Calculated properties

Crystal	Functional	Remark	Result
film of C15 NdMg2(110) on rhombohedral BaSnF6(01-12)	r²SCAN+rVV10	this method failed a lab check: work of separation	work of separation 3.02 J/m²
film of fcc Au(111) on orthorhombic Ca2Ge(100)	r²SCAN+rVV10	-	shortest distance across 2.57 Å; interface dipole 2.81 eV
film of Bi(0001) on rutile-structured SiO2(110)	r²SCAN+rVV10 with HSE06 band edges	-	electron barrier 2.88 eV
film of face-centered cubic Ag(111) on orthorhombic BaSi2O5(100)	r²SCAN+rVV10	this method failed a lab check: work of separation	work of separation 0.333 J/m²
orthorhombic AlInN2(100) [wurtzite (11-20)]/β-PbF2(110) interface	r²SCAN+rVV10 with HSE06 band edges	-	valence offset (film less substrate) 1.83 eV; conduction offset (film less substrate) -1.08 eV
vertical HfSe3/MoTeS heterostructure of monolayers	r²SCAN+rVV10	-	binding energy 17.6 meV/Å²; spacing 3.42 Å; interface dipole -0.105 eV
film of monoclinic NbSb2(20-1) on fcc Cu(110), fit 4	r²SCAN+rVV10	-	work of separation 2.16 J/m²; shortest distance across 2.44 Å; contact potential 0.295 eV
film of rhombohedral GeSb2Te4(0001) on hexagonal ZnS(0001)A [4H polytype]	r²SCAN+rVV10	-	work of separation 0.443 J/m²; shortest distance across 2.61 Å; interface dipole -0.136 eV
InAs(001) covered by Dy	r²SCAN with HSE06 band edges	this method failed a lab check: a barrier's change between two contacts on one III–V crystal; this method failed a lab check: a barrier's change between two nitrides or other such compounds on Si or Ge; 4f levels left out	electron barrier -0.616 eV; hole barrier 0.865 eV
film of Ru(0001) on YTaO4(010)	r²SCAN+rVV10	-	spacing 2.09 Å
film of tetragonal TiAlN2(001) [rock salt (100)] on tetragonal BaTiO3(100)	r²SCAN+rVV10	this method failed a lab check: work of separation	work of separation 4.14 J/m²
hexagonal Ta5N6(0001)/trigonal SrMg2As2(0001) stack	r²SCAN+rVV10 with HSE06 band edges	this method failed a lab check: a barrier's change between two metals on one substrate	electron barrier 0.606 eV; hole barrier 1.25 eV
film of D03 Fe3Si(111) on trigonal AgScSe2(0001)	r²SCAN+rVV10	-	shortest distance across 2.54 Å; interface dipole 0.549 eV
film of orthorhombic La4O4Se3(100) on rhombohedral SmSI(0001)	r²SCAN+rVV10	-	work of separation 0.193 J/m²; shortest distance across 3.41 Å; interface dipole 0.0626 eV
Pna21 ZnSiN2(010) on Pna21 MgSiN2(010)	r²SCAN+rVV10 with HSE06 band edges	-	valence offset (film less substrate) 0.233 eV; conduction offset (film less substrate) -0.476 eV
cubic BP(110)/rhombohedral B6As(10-11) interface	r²SCAN+rVV10 with HSE06 band edges	-	valence offset (film less substrate) 1.52 eV; conduction offset (film less substrate) 0.0809 eV
film of half-Heusler YNiSb(110) on tetragonal SnO2(110)	r²SCAN+rVV10	-	work of separation 1.80 J/m²; shortest distance across 2.13 Å; interface dipole -2.00 eV
film of MAX-phase Ti2GaN(0001) on 4H SiC(10-10)	r²SCAN+rVV10	this method failed a lab check: work of separation	work of separation 4.66 J/m²
tetragonal WSi2(110)/cubic ZnSe(110) stack	r²SCAN+rVV10 with HSE06 band edges	this method failed a lab check: a barrier's change between two metals on one substrate	electron barrier 0.959 eV; hole barrier 1.38 eV
Fm-3m Al(110) on I4/mmm Na3PaF8(110)	r²SCAN+rVV10	-	shortest distance across 1.82 Å; interface dipole 0.783 eV
MoRe electrode on Al2O3	r2SCAN meta-GGA	a learned potential made the glass; this method failed a lab check: effective work function on HfO₂	effective work function 4.10 eV
film of hexagonal WC(10-10) on α-MoB(001)	r²SCAN+rVV10	-	work of separation 4.84 J/m²; shortest distance across 1.63 Å; contact potential 0.940 eV
film of NaCl-type NdTe(100) on rhombohedral MoS2(0001)	r²SCAN+rVV10	this method failed a lab check: work of separation	work of separation 0.639 J/m²
Ir3Zr on amorphous HfO2	r²SCAN with HSE06 band edges	a learned potential made the glass; doubtful	hole barrier 3.49 eV
I4/mmm La2O2Te(101) on Fm-3m SrF2(111)	r²SCAN+rVV10	-	work of separation 0.480 J/m²; shortest distance across 2.60 Å; interface dipole -0.305 eV
zinc blende ZnTe	derived from HSE06 and from an estimate of the branch point (r²SCAN)	-	shifted height of the branch point above the valence-band top 1.024 eV
film of orthorhombic Cu2SnTe3(010) on α-Ti2Se(100)	r²SCAN+rVV10	-	work of separation 2.17 J/m²; shortest distance across 2.50 Å; contact potential 0.508 eV
vertical InOBr/WS2 heterostructure of monolayers	r²SCAN+rVV10 with HSE06 band edges	this method failed a lab check: barrier for holes	hole barrier from the lower sheet into the upper 2.07 eV
Fm-3m Au(100) on P63/mmc BaNiO3(10-10)	r²SCAN+rVV10	this method failed a lab check: work of separation	work of separation 0.566 J/m²
Fm-3m ScSe(100) on P21/c Pd7Se2(001)	r²SCAN+rVV10	-	work of separation 2.31 J/m²; shortest distance across 2.46 Å; contact potential -1.95 eV
cubic GaN(111)A/rhombohedral YOF(0001) interface	r²SCAN+rVV10 with HSE06 band edges	-	valence offset (film less substrate) 1.57 eV; conduction offset (film less substrate) -2.08 eV
P63/mmc Ta2AlC(0001) on R-3m CaCN2(01-12), fit 2	r²SCAN+rVV10 with HSE06 band edges	this method failed a lab check: a barrier's change between two metals on one substrate	electron barrier 2.53 eV; hole barrier 2.32 eV